First-principles data

compound	case	method	remark	result
α-Al<sub>2</sub>O<sub>3</sub>	C in an interstitial position (C<sub>i</sub>), N↑ − N↓ equivalent to 1 μB at q = +3 and 0 μB at q = +2	DD-r2SCAN + one-dimensional multiphonon theory with HSE06 coupling	the same atoms are lower as another defect; the repulsion is overstated; such values missed their lab check badly, and real capture can be far faster	direct nonradiative multiphonon hole capture cross section at room temperature, initial charge state +2 5e-21 cm²
adlayer of WCp on W(110)	lateral cell area: 1.78 nm²	r2SCAN+rVV10//rev-vdW-DF2	not checked against measurements	mean energy of formation per adsorbate from W(s), CH<sub>4</sub>(g) and H<sub>2</sub>(g) at 5.1 per nm² 5.92 eV